Simulation summary

According to r2SCAN, a neutral O-site vacancy in SrTcO3 (strontium technetium oxide) in Pnma has a total magnetic moment change ΔM upon vacancy formation of 0.00 μ_B.
According to r2SCAN, Mn3Ni7Ge2 in I4/mmm has an average volume per atom of 12 A^3/atom.
At the r²SCAN+rVV10, averaged at 300 K level, ecandrewsite (zinc metatitanate) shows an average effective mass of holes of 1.74 m0.
At the RPBE level, the (111) surface of intermetallic TiMnBe4 in F-43m (remark: on the Ti side of (111), next to Be, Mn and Ti) shows a ΔE‡(N2* dissociation, RPBE) of 0.06 eV and a RPBE dissociative adsorption energy of N2 (adjacent fragments) of -3.68 eV.
According to r2SCAN, Ca2TcN3 (calcium technetium nitride) in C2/c has a shear modulus of elasticity of 63 GPa and a tensile modulus of 162 GPa.
According to r2SCAN, Nb5N6 in P63/mcm has a minimum plasma energy ħω_p over all directions of 2.64 eV, an ωp (maximum over directions) of 2.95 eV, a plasma frequency along the a axis of 2.64 eV, a ħω_p,b of 2.64 eV, a plasma frequency along the c axis of 2.95 eV and an RMS Fermi velocity vF,rms of 2.72 10⁵ m/s.
At the r2SCAN level, the (001) surface of Dy4RuTe (dysprosium ruthenium telluride) in Pnma shows a work function φ of 3.1 eV.
According to r²SCAN, against HSE06's band edges, a substitutional Ga impurity at the Hf site in HfSnS3 (hafnium tin sulfide) in Pnma (remark: relaxed again to a volume 10% larger than its try's) has a donor ionization energy of 1.65 eV, a deepest defect level measured from the nearest band edge of 0.24 eV and a Ga acceptor level above the valence band maximum of 0.24 eV.
At the r2SCAN level, LaSm3O6 in Cm shows a shear modulus of elasticity of 53 GPa and a tensile modulus of 142 GPa.
At the r2SCAN level, the (100) surface of cubic hafnium(IV) nitride in I-43d (remark: may be polar) shows a surface energy of 2.1 J/m2.
According to r²SCAN+D4, the (001) surface of HoSeBr in Pmmn (remark: 4f levels left out) has an IP of 6.7 eV.
At the HSE06 level, CuCrP2Se6 in C2 shows a calculated energy gap of 1.4 eV.